DFT results

When LiSbS$_2$ in P$\bar{3}$m1 is calculated with PET-MAD-S 1.6+D3(BJ) (machine-learned potential), the lowest optical phonon frequency at Γ (imaginary shown as negative) is 69.11 cm⁻¹. When Pb$_2$TeS in P4/mmm (applied [110]–[001] shear of +5.4%) is calculated with PBE, the lowest optical phonon frequency at Γ (imaginary shown as negative) is -100.5 cm⁻¹. We ran PBEsol on BaSr$_2$Hf$_3$O$_9$ in P$\bar{3}$m1 and found that its lowest optical phonon frequency at Γ (imaginary shown as negative) is -125.8 cm⁻¹. When orthorhombic MgSiN2 in Pna21 (-1.2% uniaxial strain along [010]) is calculated with PBEsol, the lowest optical phonon frequency at Γ (imaginary shown as negative) is 208.3 cm⁻¹. When SnSiGeO$_6$ in P2 is calculated with MACE-MPA-0 (machine-learned potential), the lowest optical phonon frequency at Γ (imaginary shown as negative) is -97.54 cm⁻¹. When Al$_4$AsP$_3$ in P$\bar{4}$3m (+1.5% equibiaxial strain in (111), other strain components zero) is calculated with PBEsol, the lowest optical phonon frequency at Γ (imaginary shown as negative) is 118.5 cm⁻¹. We ran Stillinger-Weber (force field) on Cd$_2$Zn$_2$Se$_2$TeS in P3m1 and found that its lowest optical phonon frequency at Γ (imaginary shown as negative) is 48.14 cm⁻¹. When AgCu$_2$Sn in F$\bar{4}$3m is calculated with PET-MAD-S 1.6 (machine-learned potential), the lowest optical phonon frequency at Γ (imaginary shown as negative) is 83.19 cm⁻¹. We ran PBEsol on Y2ScInN4 in P4mm (remark: doubtful) and found that its lowest optical phonon frequency at Γ (imaginary shown as negative) is 31.45 cm⁻¹. We ran MACE-MPA-0 (machine-learned potential) on W$_5$Ge$_4$Si$_6$ in Cm and found that its lowest optical phonon frequency at Γ (imaginary shown as negative) is 100.4 cm⁻¹. We ran PBE on In3GaN4 in Cm and found that its lowest optical phonon frequency at Γ (imaginary shown as negative) is 86.92 cm⁻¹. When VWTaC3 in P3m1 is calculated with PET-OMAD-S (machine-learned potential), the lowest optical phonon frequency at Γ (imaginary shown as negative) is 85.23 cm⁻¹. We ran PBE on Na$_2$LiF$_3$ in P$\bar{3}$m1 (remark: doubtful) and found that its lowest optical phonon frequency at Γ (imaginary shown as negative) is 123.1 cm⁻¹. When HgCdSe$_2$ in P3m1 (under 1 GPa) is calculated with MACE-MPA-0 (machine-learned potential), the lowest optical phonon frequency at Γ (imaginary shown as negative) is 26.30 cm⁻¹. When NbW2MoS8 in P-6m2 is calculated with GFN1-xTB (tight binding), the lowest optical phonon frequency at Γ (imaginary shown as negative) is 13.24 cm⁻¹. We ran SevenNet-l3i5 (machine-learned potential) on Cu2InGaO4 in P-3m1 (+2.25% shear strain between [1-100] and [0001]) and found that its lowest optical phonon frequency at Γ (imaginary shown as negative) is 46.43 cm⁻¹.